Within ωB97M-V (Psi4), the reaction in which CCl<sub>2</sub> inserts into the bond between H<sub>3</sub>Si and SiH<sub>3</sub> is found to have a singlet-triplet gap of the attacker of 90.74 kJ/mol.
Within HSE06, the Si diffusion step along Si⁰–Si²⁺–O in SiO<sub>2</sub>/Si(110) interface model D (entry 5, d(Si–Si) = 2.35 Å, ∠Si–O–Si = 123°) at strain ε = -0.1% is found to have a formation energy relative to the atom in crystalline Si of 2.59 eV, an energy change in the hop of 0.390 eV and a migration barrier of 1.81 eV.
Within r2SCAN (VASP), O<sub>ads</sub> on Ru(0001) covered with one monolayer of Pt and then dosed with 1 L of O<sub>2</sub> at 700 K is found to have an adsorption energy of the last O atoms of -0.43 eV and a mean O adsorption energy of -0.37 eV.
O<sub>ads</sub> on W(110) covered with one monolayer of Mo and then dosed with 30 L of O<sub>2</sub> at 400 K was studied in kinetic Monte Carlo on r2SCAN (VASP), where its oxygen coverage equals 0.46 ML.
the elementary diffusion step of P across the O–Ge–O unit, with Si(IV) replaced by Ge, at the SiO<sub>2</sub>-on-Si(001) boundary (structural model A, around site 32, 167° and 165° Si–O–Si bridges) was studied in HSE06 (CP2K, on relaxed structures, auxiliary basis: admm-tzp, force limit: 0.015, spin orbit: False), where its energy change in the hop equals -0.320 eV.
P for Si in the film (site 3, with 3 Ti, 1 Ge and 2 Si as neighbours) at a contact of amorphous Ti0.50(Si,Ge)0.50 on Si0.5Ge0.5, sample 17 was studied in a tunnelling model on HSE06 + SOC, where its log10 of the contact resistivity in Ω cm² equals -8.79.
an atom of boron inserted among 3 Ti, 2 Ge and 4 Si neighbours in a void of the amorphous Ti<sub>0.50</sub>(Si,Ge)0.50 contact film on Si<sub>0.5</sub>Ge<sub>0.5</sub> (sample no. 16, site no. 2) was studied in r2SCAN (VASP, unrelaxed, k points: 4), where its segregation energy from the bulk equals -0.39 eV and its shift of the electron barrier equals -0.233 eV.
B hopping along Si⁰-Si²⁺-O at a thick rough Si(001)/SiO2 interface, model C (entry 34: Si-Si 2.36 Å, Si-O-Si 138°) was studied in HSE06 (VASP, on a learned potential's structure, mesh: 2), where its energy change in the hop equals -1.41 eV.
Within LDA (VASP, on a learned potential's structure, mesh ang: 32), the Ir Σ19(331) GB with P_i at site 1 is found to have a segregation energy per defect of -2.24 eV and a boundary energy of -0.65 J/m².
sample 11 of the contact of amorphous Ti<sub>0.50</sub>Si<sub>0.50</sub> on silicon with Si replaced by In at plane 4, site 1 (4 Si neighbours) was studied in r2SCAN (VASP, unrelaxed, k points: 4, spin orbit: False), where its segregation energy from the bulk equals -0.76 eV and its shift of the electron barrier equals 0.439 eV.
a Σ5 (310) grain boundary in molybdenum with sulfur replacing the host atom at the spacious site was studied in PET-MAD (a learned potential), where its segregation energy per defect equals -2.17 eV and its excess volume equals 0.990 Å.
Within r2SCAN (VASP, on a learned potential's structure, coarse mesh), a Σ17(530) grain boundary in Cu with O in hole 1 is found to have a segregation energy per defect of -1.35 eV.
Within r2SCAN, sample 5 of the contact of amorphous Ti<sub>0.50</sub>Si<sub>0.50</sub> on silicon with Si replaced by B at plane 5, site 1 (4 Si neighbours) is found to have a volume added by the dopant of -11.2 Å³, an energy left once the dopant is taken out of 0.00038 eV and a volume change left once the dopant is taken out, in size of 0.21 Å³.
Within HSE06 + SOC, Sb_Ge at the a-Ni<sub>0.50</sub>(Si,Ge)0.50/Si<sub>0.5</sub>Ge<sub>0.5</sub> interface (layer 3, site 4, neighbors: 4 Si, sample 2) is found to have a segregation energy from the bulk of -0.83 eV and a shift of the electron barrier of -0.609 eV.
Within r2SCAN (VASP), O/Mo(110) (3 L O<sub>2</sub> at 350 K) is found to have an adsorption energy of the last O atoms of -4.44 eV and a mean O adsorption energy of -4.36 eV.
Within PET-MAD (a learned potential, grain ang: 18, relaxed ang: 12), the Ru (11-22) GB with S_i (site 1) + V_Ru (loose site) + V_Ru (tight site) is found to have a segregation energy per defect of -1.02 eV and an excess volume of 1.14 Å.